Crystal  Symmetry  System  Functional  Result
cubic ordered LaIn₀.₅Ga₀.₅  Fm-3m  -  HSE  computed energy band gap 0.0 eV
(1 1 0) cubic TiNbMo₂ surface  Fm-3m  4.5-Å-thick slab  r²SCAN  average nearest-neighbor distance 2.609 Å; slab thickness between the outermost nuclei 2.156 Å; separation of the closest pair of atoms 2.608 Å